Computed values

bare Ir(111), band of the skeletal bend at CH bonded to two C and Ru (mixed with the antisymmetric Ru-C stretch of CH bonded to two C and Ru; the lower in wavenumber of 2 such; 2 modes per cell) at the reacting site after the step RuCp2 → Ru(C5H5)* + C5H5*, 1.0 nm² cell | r2SCAN+rVV10 (remark: the product may have lower forms) | fraction of the band's vibrational character from the assigned motion 75 %
bare rhodium (111) substrate, band of the rock of CH3 bonded to Al (mixed with the Al-C stretch of CH3 bonded to Al; 2 modes per cell) at the reacting site before the step Cl* + AlMe2* → AlMe2Cl (earlier: AlMe2Cl monomer dissociates at its bond to Cl), 1.0 nm² surface cell | r2SCAN+rVV10 | fraction of the band's vibrational character from the assigned motion 68 %
hydroxylated monoclinic HfO2(-111), with 2.3 terminal OH and 2.3 bridging OH per nm², band of the skeletal bend at C bonded to three C and Ru (2 modes per cell) at the reacting site after the step O-H* + Ru(EtCp)(dmpd) → O-Ru(EtCp)* + Hdmpd (dmpd = 2,4-dimethylpentadienyl), 1.3 nm² cell | r2SCAN+rVV10 (remark: the product may have lower forms) | fraction of the band's vibrational character from the assigned motion 26 %
SiO2(101) (α-cristobalite, 4.9 single silanols/nm²), band of the bend of OH bonded to Si (mixed with the Si-O stretch of OH bonded to Si; motion of the slab's own bonds; 2 modes per cell) at the reacting site after the step O-MoOCl3* + H → O-MoOCl2* + HCl (earlier: MoOCl4 binds at O-H and loses Cl as HCl), 1.6 nm² surface cell | r2SCAN+rVV10 (remark: the product may have lower forms) | fraction of the band's vibrational character from the assigned motion 42 %
Ru(0001)-(2×2)-O (hcp hollow, 1/4 ML), band of the bend of CH bonded to two C and Pt (mixed with the C-C stretch of CH bonded to two C and Pt; the 3rd highest in wavenumber of 7 such; 2 modes per cell) at the reacting site after the step Pt(MeCp)Me3 → Pt(MeCp)Me2* + Me*, 1.0 nm² surface cell | r2SCAN+rVV10 (remark: the product may have lower forms) | fraction of the band's vibrational character from the assigned motion 63 %
bare molybdenum (110) substrate, band of the rock of CH3 bonded to C (mixed with the twist of CH2 bonded to C and Zn; the highest in wavenumber of 5 such; one mode per cell) at the reacting site after the step ZnEt2 → ZnEt* + Et*, 1.1 nm² surface cell | r2SCAN+rVV10 (remark: the product may have lower forms) | fraction of the band's vibrational character from the assigned motion 46 %
clean Si(111) 2×2 adatom reconstruction, band of the Si-Si stretch of SiH3 bonded to Si (mixed with the Si-Si stretch of SiH2 bonded to two Si; motion of the slab's own bonds; one mode per cell) at the reacting site after the step Si2H6(g) → Si2H5* + H* (at an adatom and the nearest rest atom (bare Si and bare Si)), 1.5 nm² surface cell | r2SCAN+rVV10 (remark: the product may have lower forms) | fraction of the band's vibrational character from the assigned motion 54 %
bare tungsten (110) substrate, band of the skeletal bend at C bonded to three C and Ru (the 2nd highest in wavenumber of 3 such; 2 modes per cell) at the reacting site after the step Ru(dmbd)(CO)3 → Ru(dmbd)(CO)2* + CO* (dmbd = 2,3-dimethylbutadiene), 1.1 nm² surface cell | r2SCAN+rVV10 (remark: the product may have lower forms) | fraction of the band's vibrational character from the assigned motion 36 %
(0001) surface of β-Si3N4 bearing 6.0 NH2 and 6.0 NH per square nanometer, band of the scissor of CH2 bonded to two C (one mode per cell) at the reacting site after the step N-H* + Ru(EtCp)(dmpd) → N-Ru(EtCp)* + Hdmpd (dmpd = 2,4-dimethylpentadienyl), 1.5 nm² surface cell | r2SCAN+rVV10 (remark: the product may have lower forms) | fraction of the band's vibrational character from the assigned motion 78 %